First-principles data

| compound | symmetry | system | theory | remark | result |
|---|---|---|---|---|---|
| Ag-In compound AgIn₂ | R3m | +1.5% uniaxial strain along [11-20], other dimensions held | PET-MAD-S 1.6 (machine-learned potential) | - | strain energy E_s 0.774 meV atom⁻¹; applied uniaxial stress (σ > 0 for tension) 0.711 GPa |
| Co3NiSi4 | R3 | +1.5% biaxial strain in the (0001) plane, other dimensions held | CHGNet 0.3.0 (machine-learned potential) | - | strain energy E_s 6.000 meV atom⁻¹; average in-plane normal stress (+ tensile, − compressive) 5.917 GPa |
| zirconium tin selenide (ZrSnSe₄) | - | two-dimensional structure, +0.75% biaxial strain in its plane | r²SCAN | - | strain energy E_s 1.074 meV atom⁻¹; average in-plane stress (tensile positive) 0.566 N/m |
| magnesium titanium oxide (Mg₃Ti₂O₇) | Cmc2₁ | +2.4% biaxial strain in the (001) plane, other dimensions held | PET-MAD-S 1.6 (machine-learned potential) | - | strain energy E_s 12.95 meV atom⁻¹; average in-plane normal stress (+ tensile, − compressive) 8.175 GPa |
| indium antimonide-I | - | +3% biaxial strain in the (001) plane, other dimensions held | LDA | - | strain energy E_s 17.70 meV atom⁻¹; average in-plane normal stress (+ tensile, − compressive) 2.675 GPa |
| aluminum tantalate (AlTaO₄) | Cmmm | +1% biaxial strain in the (100) plane | PBEsol | - | strain energy E_s 3.822 meV atom⁻¹; average in-plane normal stress (+ tensile, − compressive) 5.760 GPa |
| strontium cadmium zinc arsenide (SrCdZnAs₂) | P3m1 | +3% biaxial strain in the (0001) plane | PBEsol+U | - | strain energy E_s 13.20 meV atom⁻¹; average in-plane normal stress (+ tensile, − compressive) 2.893 GPa |
| In2YAl3N6 | Cm | +1% biaxial strain in the (001) plane, other dimensions held | PET-OMat-S (machine-learned potential) | - | strain energy E_s 2.772 meV atom⁻¹; average in-plane normal stress (+ tensile, − compressive) 3.235 GPa |
| AgInSTe | I2₁2₁2₁ | -1.5% uniaxial strain along [010] | PBEsol | - | strain energy E_s 0.487 meV atom⁻¹; applied uniaxial stress (σ > 0 for tension) -0.360 GPa |
| zinc hafnium fluoride (ZnHfF₆) | Fm3̄m | -3.6% biaxial strain in the (110) plane | PBE | - | strain energy E_s 18.90 meV atom⁻¹; average in-plane normal stress (+ tensile, − compressive) -5.123 GPa |
| barium calcium arsenide (Ba₂CaAs₂) | Cmc2₁ | +3.6% biaxial strain in the (001) plane, other dimensions held | PET-MAD-S 1.6 (machine-learned potential) | - | strain energy E_s 22.49 meV atom⁻¹; average in-plane normal stress (+ tensile, − compressive) 2.524 GPa |
| scandium copper indium oxide (ScCu₂InO₄) | C2/m | +3% biaxial strain in the (010) plane, other dimensions held | r²SCAN | - | strain energy E_s 25.87 meV atom⁻¹; average in-plane normal stress (+ tensile, − compressive) 10.04 GPa |
| ordered Hf₀.₇₅Zr₀.₂₅Se₂ | C2/m | -1.6% biaxial strain in the (100) plane | PBE+D3(BJ) | - | strain energy E_s 5.712 meV atom⁻¹; average in-plane normal stress (+ tensile, − compressive) -2.311 GPa |
| InGaAl2O6 | Cm | +1.5% biaxial strain in the (010) plane | LDA | - | strain energy E_s 5.276 meV atom⁻¹; average in-plane normal stress (+ tensile, − compressive) 5.216 GPa |
| MnFeCo6 | P4/mmm | +1.6% biaxial strain in the (110) plane | MEAM (force field) | - | strain energy E_s 5.964 meV atom⁻¹; average in-plane normal stress (+ tensile, − compressive) 5.237 GPa |
| ordered In₀.₅Ga₀.₅N | P3m1 | -4.5% uniaxial strain along [1-100], other dimensions held | PBE | - | strain energy E_s 21.54 meV atom⁻¹; applied uniaxial stress (σ > 0 for tension) -11.15 GPa |
| magnesium zinc oxide (MgZn₅O₆) | C222 | -1.5% uniaxial strain along [001] | SevenNet-0 (machine-learned potential) | - | strain energy E_s 0.429 meV atom⁻¹; applied uniaxial stress (σ > 0 for tension) -0.719 GPa |
| BrPSi | Ima2 | +2% uniaxial strain along [001] | LDA | doubtful: it relaxed to a cell whose proportions differ from the given one's by over 8% | strain energy E_s 0.423 meV atom⁻¹; applied uniaxial stress (σ > 0 for tension) 0.282 GPa |
| Fe-Co-Pd-Ni compound FeCoPdNi | Pmmm | -1.5% biaxial strain in the (100) plane | CHGNet 0.3.0 (machine-learned potential) | - | strain energy E_s 0.972 meV atom⁻¹; average in-plane normal stress (+ tensile, − compressive) -0.840 GPa |
| zinc-blende HgSe | F-43m | -1.2% biaxial strain in the (111) plane | Stillinger-Weber (force field) | - | strain energy E_s 2.212 meV atom⁻¹; average in-plane normal stress (+ tensile, − compressive) -1.060 GPa |
| AgGaSeTe | P3m1 | -2.4% uniaxial strain along [0001] | PBEsol | doubtful | strain energy E_s 2.464 meV atom⁻¹ |
| Y-Ta-Ag-Ga compound YTaAg₃Ga₃ | P4̄m2 | +1% biaxial strain in the (110) plane | PBEsol | - | strain energy E_s 1.819 meV atom⁻¹; average in-plane normal stress (+ tensile, − compressive) 1.625 GPa |
| ordered Sn₀.₂₅Si₀.₂₅Ge₀.₅ | R3m | +1% biaxial strain in the (10-10) plane | PET-OMAD-S (machine-learned potential) | - | strain energy E_s 1.697 meV atom⁻¹; average in-plane normal stress (+ tensile, − compressive) 1.085 GPa |
| rhombohedral barium titanate | - | -4.5% uniaxial strain along [0001] | PBEsol | - | strain energy E_s 22.30 meV atom⁻¹; applied uniaxial stress (σ > 0 for tension) -12.89 GPa |